{"compound": "Cs₂LiCu₃F₁₂", "space_group": "R3̄m", "method": "r2SCAN shifted to the HSE06 gap", "refractive index in the long-wavelength limit": 1.75, "electronic part of the relative permittivity (εel)": 3.05, "RI at 589 nm": 1.85, "Δn (long-wavelength limit)": 0.066, "birefringence Δn at 589 nm": 0.126, "reciprocal dispersive power": 7.2}
{"compound": "C4H12Cl3CuN2", "space_group": "C2/c", "method": "r2SCAN+rVV10 shifted to the HSE06 gap", "refractive index in the long-wavelength limit": 1.68, "electronic part of the relative permittivity (εel)": 2.83, "RI at 589 nm": 1.70, "Δn (long-wavelength limit)": 0.051, "birefringence Δn at 589 nm": 0.055, "reciprocal dispersive power": 49}
{"compound": "Rb₂Sn(IO₃)₆", "space_group": "R3̄", "method": "r2SCAN shifted to the HSE06 gap", "refractive index in the long-wavelength limit": 1.96, "electronic part of the relative permittivity (εel)": 3.83, "RI at 589 nm": 2.01, "Δn (long-wavelength limit)": 0.088, "birefringence Δn at 589 nm": 0.094, "reciprocal dispersive power": 25}
{"compound": "AgAlO₂", "space_group": "R3m", "method": "r2SCAN shifted to the HSE06 gap", "refractive index in the long-wavelength limit": 2.15, "electronic part of the relative permittivity (εel)": 4.62, "RI at 589 nm": 2.23, "Δn (long-wavelength limit)": 0.103, "birefringence Δn at 589 nm": 0.139, "reciprocal dispersive power": 17}
{"compound": "CsRb₂Cl₃", "space_group": "Immm", "method": "r2SCAN+rVV10 shifted to the HSE06 gap", "refractive index in the long-wavelength limit": 1.56, "electronic part of the relative permittivity (εel)": 2.42, "RI at 589 nm": 1.57, "Δn (long-wavelength limit)": 0.001, "birefringence Δn at 589 nm": 0.001, "reciprocal dispersive power": 50}
{"compound": "Zn₄MnSe₄S", "space_group": "Imm2", "method": "r2SCAN shifted to the HSE06 gap", "refractive index in the long-wavelength limit": 2.42, "electronic part of the relative permittivity (εel)": 5.85, "RI at 589 nm": 2.57, "Δn (long-wavelength limit)": 0.021, "birefringence Δn at 589 nm": 0.026, "lowest photon energy with direct absorption coefficient α_dir ≥ 1 μm⁻¹ [eV]": 2.78}
{"compound": "Na₃NpO₄", "space_group": "Fmmm", "method": "r2SCAN shifted to the HSE06 gap", "refractive index in the long-wavelength limit": 1.84, "electronic part of the relative permittivity (εel)": 3.38, "RI at 589 nm": 1.88, "Δn (long-wavelength limit)": 0.150, "birefringence Δn at 589 nm": 0.168, "reciprocal dispersive power": 21}
{"compound": "GaOCl", "space_group": "Pmmn", "method": "r2SCAN+rVV10 shifted to the HSE06 gap", "refractive index in the long-wavelength limit": 1.86, "electronic part of the relative permittivity (εel)": 3.45, "RI at 589 nm": 1.88, "Δn (long-wavelength limit)": 0.126, "birefringence Δn at 589 nm": 0.135, "reciprocal dispersive power": 45}
{"compound": "NaCd₂ScF₈", "space_group": "Cmmm", "method": "r2SCAN shifted to the HSE06 gap", "refractive index in the long-wavelength limit": 1.48, "electronic part of the relative permittivity (εel)": 2.18, "RI at 589 nm": 1.49, "Δn (long-wavelength limit)": 0.035, "birefringence Δn at 589 nm": 0.036, "reciprocal dispersive power": 72}
{"compound": "BaCa₂SnBr₈", "space_group": "P2/m", "method": "r2SCAN+rVV10 shifted to the HSE06 gap", "refractive index in the long-wavelength limit": 1.90, "electronic part of the relative permittivity (εel)": 3.62, "RI at 589 nm": 1.97, "Δn (long-wavelength limit)": 0.020, "birefringence Δn at 589 nm": 0.017, "reciprocal dispersive power": 19}
{"compound": "TlAuCl₂", "space_group": "R3̄m", "method": "r2SCAN shifted to the HSE06 gap with spin–orbit coupling", "refractive index in the long-wavelength limit": 2.05, "electronic part of the relative permittivity (εel)": 4.20, "RI at 589 nm": 2.14, "Δn (long-wavelength limit)": 0.277, "birefringence Δn at 589 nm": 0.299, "reciprocal dispersive power": 14}
{"compound": "NiCoCrO₄", "space_group": "P4₁22", "method": "r2SCAN+U shifted to the HSE06 gap", "refractive index in the long-wavelength limit": 2.53, "electronic part of the relative permittivity (εel)": 6.38, "RI at 589 nm": 3.10, "Δn (long-wavelength limit)": 0.088, "birefringence Δn at 589 nm": 0.098, "lowest photon energy with direct absorption coefficient α_dir ≥ 1 μm⁻¹ [eV]": 1.77}
{"compound": "KVCl₅", "space_group": "Imm2", "method": "r2SCAN+U+rVV10 shifted to the HSE06 gap", "refractive index in the long-wavelength limit": 1.76, "electronic part of the relative permittivity (εel)": 3.09, "RI at 589 nm": 1.83, "Δn (long-wavelength limit)": 0.072, "birefringence Δn at 589 nm": 0.101, "lowest photon energy with direct absorption coefficient α_dir ≥ 1 μm⁻¹ [eV]": 2.77}
{"compound": "Tl3V5O14", "space_group": "P31m", "method": "r2SCAN shifted to the HSE06 gap", "refractive index in the long-wavelength limit": 2.25, "electronic part of the relative permittivity (εel)": 5.07, "RI at 589 nm": 2.39, "Δn (long-wavelength limit)": 0.056, "birefringence Δn at 589 nm": 0.127, "reciprocal dispersive power": 10}
{"compound": "Ni₂(SO₄)₃", "space_group": "R3̄", "method": "r2SCAN+U shifted to the HSE06 gap", "refractive index in the long-wavelength limit": 3.20, "electronic part of the relative permittivity (εel)": 10.2, "RI at 589 nm": 0.22, "Δn (long-wavelength limit)": 0.013, "birefringence Δn at 589 nm": 0.074, "lowest photon energy with direct absorption coefficient α_dir ≥ 1 μm⁻¹ [eV]": 1.03}
{"compound": "Ca2TiMoO6", "space_group": "P21/c", "method": "r2SCAN+U shifted to the HSE06 gap", "refractive index in the long-wavelength limit": 2.44, "electronic part of the relative permittivity (εel)": 5.98, "RI at 589 nm": 2.53, "Δn (long-wavelength limit)": 0.099, "birefringence Δn at 589 nm": 0.424, "lowest photon energy with direct absorption coefficient α_dir ≥ 1 μm⁻¹ [eV]": 1.59}
{"compound": "Bi₂Cu₂Al₂S₃Cl₈", "space_group": "P6₃/m", "method": "r2SCAN+rVV10 shifted to the HSE06 gap", "refractive index in the long-wavelength limit": 2.20, "electronic part of the relative permittivity (εel)": 4.84, "RI at 589 nm": 2.37, "Δn (long-wavelength limit)": 0.160, "birefringence Δn at 589 nm": 0.273, "lowest photon energy with direct absorption coefficient α_dir ≥ 1 μm⁻¹ [eV]": 2.61}
{"compound": "Ba₃Al₂Se₆", "space_group": "C2/c", "method": "r2SCAN+rVV10 shifted to the HSE06 gap", "refractive index in the long-wavelength limit": 2.26, "electronic part of the relative permittivity (εel)": 5.12, "RI at 589 nm": 2.37, "Δn (long-wavelength limit)": 0.060, "birefringence Δn at 589 nm": 0.069, "reciprocal dispersive power": 16}
{"compound": "MgMo₂O₇", "space_group": "P2₁", "method": "r2SCAN shifted to the HSE06 gap", "refractive index in the long-wavelength limit": 1.90, "electronic part of the relative permittivity (εel)": 3.59, "RI at 589 nm": 1.94, "Δn (long-wavelength limit)": 0.043, "birefringence Δn at 589 nm": 0.044, "reciprocal dispersive power": 27}
{"compound": "CsBa₂Cr₂H₁₁", "space_group": "I4/mmm", "method": "r2SCAN shifted to the HSE06 gap", "refractive index in the long-wavelength limit": 1.80, "electronic part of the relative permittivity (εel)": 3.25, "RI at 589 nm": 1.84, "Δn (long-wavelength limit)": 0.006, "birefringence Δn at 589 nm": 0.004, "reciprocal dispersive power": 27}
{"compound": "LaSc₃Se₆", "space_group": "P2₁/m", "method": "r2SCAN shifted to the HSE06 gap", "refractive index in the long-wavelength limit": 2.91, "electronic part of the relative permittivity (εel)": 8.45, "RI at 589 nm": 3.37, "Δn (long-wavelength limit)": 0.037, "birefringence Δn at 589 nm": 0.163, "lowest photon energy with direct absorption coefficient α_dir ≥ 1 μm⁻¹ [eV]": 1.78}
{"compound": "NaBiB₂O₅", "space_group": "C2", "method": "r2SCAN shifted to the HSE06 gap", "refractive index in the long-wavelength limit": 1.77, "electronic part of the relative permittivity (εel)": 3.14, "RI at 589 nm": 1.81, "Δn (long-wavelength limit)": 0.107, "birefringence Δn at 589 nm": 0.118, "reciprocal dispersive power": 34}
{"compound": "Rb2SrCuF6", "space_group": "I4/mmm", "method": "r2SCAN shifted to the HSE06 gap", "refractive index in the long-wavelength limit": 1.44, "electronic part of the relative permittivity (εel)": 2.07, "RI at 589 nm": 1.44, "Δn (long-wavelength limit)": 0.012, "birefringence Δn at 589 nm": 0.012, "reciprocal dispersive power": 100}
{"compound": "C₁₇H₂₁BrO", "space_group": "P2₁", "method": "r2SCAN+rVV10 shifted to the HSE06 gap", "refractive index in the long-wavelength limit": 1.71, "electronic part of the relative permittivity (εel)": 2.91, "RI at 589 nm": 1.74, "Δn (long-wavelength limit)": 0.167, "birefringence Δn at 589 nm": 0.185, "reciprocal dispersive power": 33}
{"compound": "Ca₃Rh(CN)₃", "space_group": "P6₃/m", "method": "r2SCAN shifted to the HSE06 gap", "refractive index in the long-wavelength limit": 2.63, "electronic part of the relative permittivity (εel)": 6.91, "RI at 589 nm": 3.39, "Δn (long-wavelength limit)": 0.657, "birefringence Δn at 589 nm": 1.464, "lowest photon energy with direct absorption coefficient α_dir ≥ 1 μm⁻¹ [eV]": 2.12}
{"compound": "AgScF₄", "space_group": "P2₁/c", "method": "r2SCAN shifted to the HSE06 gap", "refractive index in the long-wavelength limit": 1.58, "electronic part of the relative permittivity (εel)": 2.50, "RI at 589 nm": 1.59, "Δn (long-wavelength limit)": 0.055, "birefringence Δn at 589 nm": 0.059, "reciprocal dispersive power": 57}
{"compound": "CoMn₂O₄", "space_group": "P4₁", "method": "r2SCAN+U shifted to the HSE06 gap", "refractive index in the long-wavelength limit": 2.52, "electronic part of the relative permittivity (εel)": 6.33, "RI at 589 nm": 3.23, "Δn (long-wavelength limit)": 0.056, "birefringence Δn at 589 nm": 0.016, "lowest photon energy with direct absorption coefficient α_dir ≥ 1 μm⁻¹ [eV]": 1.89}
{"compound": "Sr₂PtTiO₆", "space_group": "P2₁/c", "method": "r2SCAN shifted to the HSE06 gap", "refractive index in the long-wavelength limit": 2.36, "electronic part of the relative permittivity (εel)": 5.57, "RI at 589 nm": 2.48, "Δn (long-wavelength limit)": 0.012, "birefringence Δn at 589 nm": 0.013, "lowest photon energy with direct absorption coefficient α_dir ≥ 1 μm⁻¹ [eV]": 2.84}
{"compound": "GaCrTiO₆", "space_group": "P4₂nm", "method": "r2SCAN+U shifted to the HSE06 gap", "refractive index in the long-wavelength limit": 3.00, "electronic part of the relative permittivity (εel)": 8.98, "RI at 589 nm": 3.31, "Δn (long-wavelength limit)": 0.088, "birefringence Δn at 589 nm": 0.530, "lowest photon energy with direct absorption coefficient α_dir ≥ 1 μm⁻¹ [eV]": 1.38}
{"compound": "(NH₄)₂CdNi(SCN)₆", "space_group": "P2₁/c", "method": "r2SCAN+rVV10 shifted to the HSE06 gap", "refractive index in the long-wavelength limit": 1.86, "electronic part of the relative permittivity (εel)": 3.46, "RI at 589 nm": 1.90, "Δn (long-wavelength limit)": 0.158, "birefringence Δn at 589 nm": 0.171, "reciprocal dispersive power": 28}
{"compound": "CsNaZnBr₄", "space_group": "P2₁/m", "method": "r2SCAN+rVV10 shifted to the HSE06 gap", "refractive index in the long-wavelength limit": 1.75, "electronic part of the relative permittivity (εel)": 3.06, "RI at 589 nm": 1.78, "Δn (long-wavelength limit)": 0.018, "birefringence Δn at 589 nm": 0.018, "reciprocal dispersive power": 34}
{"compound": "In₂NbCl₄F₂", "space_group": "C2/m", "method": "r2SCAN+rVV10 shifted to the HSE06 gap", "refractive index in the long-wavelength limit": 2.06, "electronic part of the relative permittivity (εel)": 4.23, "RI at 589 nm": 2.15, "Δn (long-wavelength limit)": 0.175, "birefringence Δn at 589 nm": 0.231, "lowest photon energy with direct absorption coefficient α_dir ≥ 1 μm⁻¹ [eV]": 2.34}